In2GaBi3 (P2/m) by GGA-PBEsol (remark: doubtful) -> energy of mixing from InBi and GaBi in the P4/mmm structure 6.332 meV/atom